DFT results

When a t-Hf0.5Zr0.5O2 (110) slab in vacuum (P42/nmc, 2 cation layers) (planes indexed in a 3.6 × 3.6 × 5.2 Å lattice, alternating hafnium and zirconium planes, 2 F replacing oxygen at each of 2 site(s) per 26 Å² per face) is calculated with PBEsol on r2SCAN+rVV10 geometries (remark: not checked against measurements), the total energy of the corresponding bulk phase relative to the bulk m-phase (P21/c) is 106.6 meV per cation. When a C atom (bonded to 2 H, C and Ru; one of 2 alike) of intact adsorbed tricarbonyl(2,3-dimethylbutadiene)ruthenium on hydroxylated m-HfO2(-111) with terminal and bridging OH coverages of 2.3 and 2.3 nm⁻² (adsorption density 0.76 nm⁻²) is calculated with r2SCAN+rVV10, the d_C-H is 1.08 angstrom, the d(C–C) is 1.44 angstrom, the d_C-Ru is 2.21 angstrom and the height above the topmost non-hydrogen atom of the adsorbate-free surface is 4.3 angstrom. We ran optB88-vdW//rev-vdW-DF2 on the elementary step MoBr2(ads) + H(ads) → MoBr(ads) + HBr(ads) on the Si-terminated (110) surface of Mo3Si (remark: this method puts whole depositions too far uphill) and found that its ΔrE for separately adsorbed species is 1.25 eV. We ran LC-ωPBE-D3(BJ)/SMD//B3LYP-D4 on the aqueous cleavage of the Si-N bond of SiF3-N(SiH3)2 (a cluster model of silicon nitride) by F⁻ with NH4⁺ (3 further explicit waters, etchant at 1 mol/L, its parts already together, associative path) (remark: this method missed its lab check; ωB97M-V's Si-N barriers are far below those from measured etch rates) and found that its effective activation Gibbs energy at 25 °C (maximum rise above the lowest preceding minimum, reactants included) is 37.0 kJ mol⁻¹ and its base-10 logarithm of the per-bond Eyring rate in s⁻¹ at 25 °C and a pre-associated etchant concentration of 1 mol L⁻¹ is 6.3. When migration of the oxygen interstitial in cobalt (space group Fm-3m) (ferromagnetic, 1 bar O2, assuming a dilute solution and no compound formation) is calculated with PBEsol + harmonic transition-state theory on rescaled RPBE geometries and vibrations (remark: the same calculation in RPBE missed its lab check on diffusivities; beyond the dilute limit, so only a formal value), the common logarithm of the permeability coefficient in atoms per metre per second at 100 °C is 8.0 and the common logarithm of the permeability coefficient in atoms per metre per second at 400 °C is 12.4. When an adlayer of CN on Al-terminated RuAl(100) (1.07 nm² cell) is calculated with rev-vdW-DF2 (remark: at best metastable in rev-vdW-DF2; may be far too high, as forms that rebuild the surface were set aside), the φ (coverage 14.9 nm⁻²) is 9.21 eV and the mean atoms-in-molecules (Bader) net charge per adsorbate at 14.9 per square nanometre is -0.98 e. When the gas-phase ion-pair formation e⁻ + GaMeCl → GaCl⁻ + CH3⁺ + e⁻ is calculated with CCSD(T)//ωB97X-D3(BJ) (remark: not checked against measurements), the thermochemical threshold at 0 K is 10.43 eV. When the gas-phase reaction GeCl3(NHtBu) → GeCl3(NH2) + Me2C=CH2 is calculated with PBE0-D3(BJ), the size of the imaginary frequency along the reaction coordinate at the transition state is 1184 cm-1, the breaking C-H bond length in the transition state is 1.222 angstrom, the breaking N-C bond length in the transition state is 2.390 angstrom and the dTS(N-H), forming bond is 1.577 angstrom. We ran r2SCAN + SOC on Ta5GeB2 (space group I4/mcm) (cell and coordinates from the r²SCAN meta-GGA) and found that its resistivity–mean free path product for transport along a, constant-λ approximation is 19.3 ×10⁻¹⁶ Ω m², its (ρ₀λ)_c, constant mean free path is 22.9 ×10⁻¹⁶ Ω m² and its ρλ product (constant mean free path, from the direction-averaged conductivity) is 20.3 ×10⁻¹⁶ Ω m². When the reaction Al(CH3CH(CH2)CH3)2(N(CH3)2)* → Al(CH3CH(CH2)CH3)2* + N(CH3)2* on Al/Sc-terminated Al3Sc(111) is calculated with optB88-vdW//rev-vdW-DF2 (remark: the same calculation in rev-vdW-DF2 missed its lab check), the Ea from the adsorbed reactant is 0.70 eV and the transition-state energy relative to the gas-phase reactant is -1.41 eV. When HBr adsorbed on fluorinated β-Ga2O3(010), with 2.9 terminal F and 8.7 bridging F per nm² (coverage 0.73 per nm², intact) is calculated with r2SCAN+rVV10 (remark: the surface is metastable, as it has a lower form; at best metastable, as a reacted form is lower in r2SCAN+rVV10), the Bader net charge on the adsorbed molecule or its fragments is 0.09 e and the vacuum level shift ΔE_vac due to adsorption is -0.31 eV. When HfCl4 adsorbed on fluorinated bixbyite In2O3(111) with 3.4 bridging F per nm² (not dissociated, surface concentration 0.56E14 cm-2) is calculated with RPA@PBEsol//r2SCAN+rVV10 (remark: not checked against measurements; a bond of the surface opens), the adsorption energy, negative when adsorption is favourable is -2.49 eV. We ran LAK on BaPtP (space group P213) (cell and coordinates from the r²SCAN meta-GGA) and found that its ρ₀λ figure of merit in the constant-mean-free-path approximation is 54.3 ×10⁻¹⁶ Ω m². We ran HSE06 + Boltzmann transport with a constant mean free path on YNi4As2 (space group P42/mnm) (cell and coordinates from the r²SCAN meta-GGA) (remark: the same calculation in r2SCAN missed its lab check) and found that its Hall carrier density at 295 K from the absolute value of the average Hall coefficient is 1.95 ×10²² cm⁻³ and its μH/λ at 295 K (mean free path λ in nm) is 2.02 cm2/V·s. When Cr interstitial at the (111) ISF in germanium (space group Fd-3m) (in the q = +1 charge state) is calculated with PBEsol on rescaled r2SCAN geometries (VASP) (remark: not checked against measurements), the segregation energy for the most stable site in the planar fault, with negative values meaning binding is -0.018 eV. We ran DD-r2SCAN on Co_Si in 3C-silicon carbide (space group F-43m) (most stable configuration of each charge state) (remark: the spin is unsure; not checked against measurements) and found that its relaxation volume for q = -1, EF at the VBM is 3.8 Å^3, its relaxation volume ΔV_rel of the -1 charge state, Fermi energy at the conduction band edge is 4.1 Å^3, its lowest (most negative or least positive) strain derivative of the formation energy among defect orientations, (001) biaxial tension, charge state -1, Fermi level at the valence band maximum is -90 meV/%, its largest (most positive) strain derivative of the formation energy among defect orientations, (001) biaxial tension, charge state -1, Fermi level at the valence band maximum is -48 meV/%, its lowest slope of formation energy vs. tensile strain among defect orientations, uniaxial stress along [110], charge -1, Fermi level at the valence band maximum is -48 meV/% and its upper limit over orientations of the formation energy vs. tensile strain slope, uniaxial stress along [110], charge -1, Fermi energy at the valence band edge is -25 meV/%. We ran r2SCAN+rVV10//rev-vdW-DF2 on the reaction Ru(tmm)(CO)3* → Ru(CH2C(CH)CH2)(CO)3* + H* on Ru(0001) precovered with 3.1 tmm per nm² (1.59 nm² cell, tmm: trimethylenemethane) (remark: the same calculation in rev-vdW-DF2 missed its lab check on clean surfaces' barriers) and found that its Ea from the adsorbed reactant is 0.75 eV and its transition-state energy relative to the gas-phase reactant is 0.18 eV. When a slab model of the monoclinic ZrO2 (111) surface (P21/c, free-standing, 5 cation layers) (-1.5% in-plane biaxial strain, unpassivated) is calculated with r2SCAN+rVV10 (remark: not checked against measurements), the mean Bader charge of the cations in cation layer 1, counted inward from the surface and averaged over the two faces is 2.63 e, the mean Bader charge of the cations in cation layer 2, counted inward from the surface and averaged over the two faces is 2.67 e and the mean Bader charge of the cations in cation layer 3, counted inward from the surface and averaged over the two faces is 2.67 e. When migration of the carbon interstitial in cobalt aluminide (space group Pm-3m) is calculated with DFT (r2SCAN) (remark: not checked against measurements; run without spin, though r2SCAN would give the crystal moments), the migration barrier for 3D diffusion without ZPE correction is 0.69 eV and the zero-point-corrected energy barrier to three-dimensional migration is 0.66 eV. We ran rev-vdW-DF2//r2SCAN+rVV10 on the reaction [C5H7O2]* + Mo(MeCp)(CO)2(NO) → [C5H7O2]Mo(MeCp)(CO)(NO)* + CO (Mo(MeCp)(CO)2(NO) = dicarbonyl(methylcyclopentadienyl)(nitrosyl)molybdenum) at a full inhibitor layer of acetylacetone (enol) (bound by Hacac + NH2* → C5H7O2* + NH3; 3.4 per nm²), less one molecule per cell, on amorphous Si3N4 film surface with NH2 and NH site densities of 4.3 and 4.3 nm⁻², respectively (1.16 nm² supercell) (remark: not checked against measurements; its edge-sharing tetrahedra may be unusually reactive; one patch of a glass that a learned potential made; the slab has a lower form) and found that its final-state energy with products adsorbed, relative to reactants at infinite separation is 0.34 eV and its ΔEr for non-interacting reactants going to non-interacting products is 0.57 eV. When the reaction O-H* + InCp → O-In* + CpH (InCp = (cyclopentadienyl)indium) on a-Al2O3 slab with 7.2 surface OH per nm² (1.11 nm² surface unit cell, gas-phase pressure of 10 Pa) is calculated with transition-state theory on rev-vdW-DF2//r2SCAN+rVV10 (remark: this method missed its lab check on sticking probabilities; one patch of a glass that a learned potential made; the adsorbed molecule has a nearly broken bond; the slab has a lower form), the activation energy for reaction out of the adsorbed state from the Arrhenius equation at 250 °C is 0.71 eV and the log10(k/s⁻¹) from the adsorbed state at 250 °C is 6.3. We ran r2SCAN on r2SCAN+rVV10 geometries on an N atom (in C6H16HfN2; bonded to 2 C and Hf; one of 2 alike) of the adsorbed product of the step O-H* + O-Hf(NEtMe)3* → (O)2Hf(NEtMe)2* + HNEtMe (earlier: Hf(NEtMe)4 binds at O-H and loses NEtMe as HNEtMe) on (0001)-oriented hexagonal La2O3 with a hydroxylated surface carrying 10.0 OH sites per nm² (adsorption density 0.83 nm⁻²) (remark: one of several forms of this termination; the surface is metastable, as it has a lower form; the product may have lower forms) and found that its ground-state partial charge on N from Bader analysis is -1.29 e. We ran HSE06 on r2SCAN+rVV10 geometries on wurtzite Zn0.67Mg0.33O:Ti with 2.08% cation-site substitution and 2.08% of cation sites vacant for charge compensation (0 GPa, one Zn30Mg16TiO48 quasirandom supercell, lowest of the unconstrained ferroelectric switching paths found, 48 formula units) and found that its computed band gap (at the transition state) is 3.28 eV. When the intermediate in the aqueous cleavage of the Si-O bond of Si(OH)3-OZr(OH)3 (a cluster model of a silicate of Zr) by H3PO4 (3 further explicit waters, etchant at 1 mol/L, associative path; at this point: adduct) is calculated with ωB97M-V/SMD//B3LYP-D4, the WBI of the Si–O bond to the leaving group is 0.47, the IAO charge on the central Si atom is 1.89 e and the IAO charge q(O) of the leaving atom is -0.82 e. When CuCl* → Cu* + Cl* on Al-terminated θ-CuAl2(001) is calculated with harmonic transition-state theory on r2SCAN+rVV10//rev-vdW-DF2 (remark: the same calculation in rev-vdW-DF2 missed its lab check on barriers; the surface itself rearranges; no saddle, as the path falls straight to the products), the log10 k_fwd (s⁻¹) at 200 °C is 12.4, the log10 k_fwd (s⁻¹) at 300 °C is 12.4, the log10 k_fwd (s⁻¹) at 400 °C is 12.4, the log10 of the site-normalized backward rate constant in s⁻¹ at unit coverages, 300 °C is 11.7 and the reactive sticking coefficient at 300 °C (log10) is 0.0. When gaseous FeI(CO)⁺ (quintet, cation of: carbonyliodoiron) is calculated with ωB97X-D3(BJ), the zero-point energy is 0.216 eV. When the etch step (*O)2SiF2 + Cl2(g) → (*O)SiClF2 + *OCl (Cl2 breaking the Si-O back bond; once the site has reacted with 1 HF) on amorphous SiO2 with 1.4 × 10¹⁴ free OH groups/cm² (site: Si, initial bonds: F 1.58 Å, F 1.58 Å, O 1.59 Å, O 1.60 Å, bond broken: 1.59 Å, cell area: 1.45 nm²) is calculated with transition-state theory on RPBE//r2SCAN+rVV10 (remark: r2SCAN+rVV10 missed its lab check on barriers; a lower path may exist; one patch of a glass that a learned potential made; one site of one small amorphous model; the surface is metastable, as it has a lower form), the log10(r/s⁻¹) for barrier crossing per vacant site from the gas at 1 Torr and 25 °C is -47.1, the log10(r/s⁻¹) for barrier crossing per vacant site from the gas at 1 Torr and 250 °C is -26.0 and the log10(r/s⁻¹) for barrier crossing per vacant site from the gas at 1 Torr and 600 °C is -14.6. We ran r2SCAN+rVV10 on wurtzite-structure GaN containing 8.33 at.% calcium and 8.33 at.% hafnium relative to total cations ((0001) film, in-plane biaxial strain 0%, a single quasi-random Ga40Ca4Hf4N48 configuration) and found that its V per cation is 24.07 Å^3, its c/a axial ratio is 1.601, its mean u parameter is 0.3818 and its σin-plane, mean (+ tensile, − compressive) is 0.0 GPa. We ran r2SCAN-D4/SMD//B3LYP-D4 on the aqueous cleavage of the Si-O bond of Si(OSiH3)2(CH3)-OSiH3 (a cluster model of a low-k organosilicate) by HF with H3PO4 (3 further explicit waters, etchant at 1 mol/L, its parts already together, associative path) (remark: this method missed its lab check) and found that its effective activation Gibbs energy at 25 °C (maximum rise above the lowest preceding minimum, reactants included) is 73.3 kJ mol⁻¹ and its base-10 logarithm of the per-bond Eyring rate in s⁻¹ at 25 °C and a pre-associated etchant concentration of 1 mol L⁻¹ is -0.1. We ran r2SCAN+rVV10 on HfO2:Ti (Pca2₁, Ti on 6.25% of cation sites) ((111)-oriented film, ε = +1% (biaxial), one Hf30Ti2O64 special quasirandom structure, monodomain, x1 along the long cell axis, x3 along P referenced to fluorite) (remark: not checked against measurements) and found that its elastic constant C11 is 308 GPa, its elastic constant C22 is 390 GPa, its elastic constant C33 is 387 GPa, its elastic constant C23 is 113 GPa, its elastic constant C13 is 73 GPa and its elastic constant C12 is 104 GPa. When the gas-phase reaction MoO2I2 → MoO2I + I is calculated with a collision-limit estimate on PBE0-D3(BJ) (remark: not checked against measurements), the log10 of an upper bound on the high-pressure rate constant in s⁻¹ at 200 °C is -13.7, the log10 of an upper bound on the high-pressure rate constant in s⁻¹ at 300 °C is -8.3 and the log10 of an upper bound on the high-pressure rate constant in s⁻¹ at 400 °C is -4.6. When an O vacancy–N complex near the amorphous Al2O3/bixbyite In2O3(001) interface (distance from interface 1 into the amorphous Al2O3: 5.2 Å) is calculated with hybrid DFT (HSE06) (remark: one site in one model; the passivant doesn't stay bonded at the defect), the spin-only total magnetic moment of the supercell, charge state +4 is 1 Bohr magnetons, the distance from the N atom to its nearest bonded neighbor, O, in the +4 charge state is 1.141 angstrom, the atomic charge of N in the intrinsic atomic orbital basis, charge state +4 is 0.18 e and the largest Hirshfeld atomic magnetic moment, on N, in charge state +4 is 0.56 Bohr magnetons.